{"compound": "Cd2ZnHg5S6Se2", "space_group": "P1, triclinic", "method": "HSE06 hybrid DFT", "remark": "doubtful: it includes the strain energy of another functional's geometry", "mixing enthalpy with respect to Cm CdZn3S3Se and Cm CdHg3S3Se [meV per atom]": 4.660}